| Compound | Case | Theory | Remark | Vertical photoionization energy for electron emission from charge state -2 [eV] |
|---|---|---|---|---|
| monoclinic HfO₂ | interstitial Co, net magnetization 0 μB (q = -1), 1 μB (q = -2) | r²SCAN | a lower electronic state was found; one charge is never the lowest (negative U); one charge would lose its carrier to a band; such energies were too low in their lab check | 2.83 |